Calculated properties

Calculations on V2PdSi2 [P4/mbm, No. 127] (under biaxial strain of -2.25% in the (001) plane) with DFT-r2SCAN yield a V/N of 13.1 Å^3/atom.